Simulation summary

Within MACE-MPA-0 (machine-learned potential), Mo2PtRh [P3m1] is found to have an atomic volume of 15.4 Å³ per atom.

ordered Mg0.5Zn0.5O [P-4m2] (+2% (001) biaxial strain, out-of-plane dimension fixed) was studied in PBE+D4, where its calculated band gap equals 1.69 eV. When Mg0.5Zn0.5O (alloy) is measured, the band gap is 4.5 eV (film).

Within PBE+D3(BJ), MoReS2Te2 [P-6m2] is found to have a formation enthalpy of -0.36 eV per atom.

Within GGA-PBE, O6SnSr2Ti [I4/m] is found to have an atomic volume of 12.9 Å³ per atom.

TaS4 [P4/mcc] was studied in GGA-PBE (remark: doubtful), where its D(E) averaged from about 0.2 eV below to about 0.2 eV above E_F equals 0.235 states/eV per atom.

Within PBE0@PBE, P4S5 [P21/m] is found to have a calculated E_g (direct) of 3.895 eV.

ordered Ga0.5Al0.5P [P3m1] was studied in GGA-PBEsol, where its atomic volume equals 20.3 Å³ per atom.

La2MgS4 [Fd-3m] (P = 4.5 GPa) was studied in GGA-PBEsol (remark: without LO-TO splitting), where its top zone-centre optical mode equals 328 1/cm.

Hf2O7Y2 pyrochlore (under uniaxial strain of +1% in the [110] direction) was studied in GGA-PBE, where its density equals 7.383 g cm⁻³, its mean distance to the closest neighbouring atom equals 2.127 Å, its d_min(Y–first shell) equals 2.271 Å, its longest Y bond length in the first coordination shell equals 2.538 Å and its mean transverse normal strain equals -0.265 %.

Within PET-OMat-S (machine-learned potential), ScTaPd6 [P4/mmm] (remark: without LO-TO splitting) is found to have a top zone-centre optical mode of 207 1/cm.

Within optB88-vdW, Co2PdNi [P21/m] is found to have a D(E) averaged from about 0.2 eV below to about 0.2 eV above E_F of 1.121 states/eV per atom, a spin polarisation of the electronic states near the Fermi level of -73.94 % and a largest on-site spin moment of 1.725 μ_B.

Within r²SCAN, Ge6Si5Sn [P3m1] is found to have an atomic volume of 22.5 Å³ per atom.

PtSe8Sn2Ti [C2/m] was studied in GGA-PBEsol, where its atomic volume equals 24.4 Å³ per atom.

AgLiS2 [Pnnm] was studied in MACE-MPA-0 (machine-learned potential), where its atomic volume equals 19.1 Å³ per atom.

Within GGA-PBEsol, Ni3Pt [Pm-3m] (keeping the Ni3Fe lattice) is found to have a frequency of the lowest Γ-point optical mode (negative values denote imaginary frequencies) of 189.9 1/cm.

A nanosheet of HfSSe was studied in GGA-PBEsol, where its formation enthalpy equals -1.46 eV per atom.

BaS3Zr [P63/mmc] was studied in GGA-PBE, where its atomic volume equals 26.0 Å³ per atom.

Within r²SCAN+D3(BJ), Ti2Sn2S5Se3 [Pm] (-2.4% uniaxial strain along [100], other dimensions held) is found to have a mean distance to the closest neighbouring atom of 2.492 Å, a d_min(Sn–first shell) of 2.534 Å and a longest Sn bond length in the first coordination shell of 2.648 Å.

Within PET-OMat-S+D3(BJ) (machine-learned potential), MoSeTe [P63mc] (remark: without LO-TO splitting) is found to have a top zone-centre optical mode of 324 1/cm.

Within GGA-PBEsol, Cu2InO4Y [C2/m] is found to have an average Y-site bond length (6 nearest neighbors) of 2.261 Å.

AlLiS2 [P3m1] (+3% (0001) biaxial strain, out-of-plane dimension fixed) was studied in GW (G0W0@PBE), where its calculated band gap equals 3.02 eV.

Within SevenNet-0 (machine-learned potential), In6N8SiZn [P3m1] (remark: without LO-TO splitting) is found to have a top zone-centre optical mode of 678 1/cm.

Mo2S2SeTe [P3m1] (-1% uniaxial strain along [0001]) was studied in PBE0@PBE, where its calculated E_g (direct) equals 1.772 eV.

O8Si2SnZr [I-4m2] was studied in GGA-PBEsol (remark: without LO-TO splitting), where its top zone-centre optical mode equals 991 1/cm.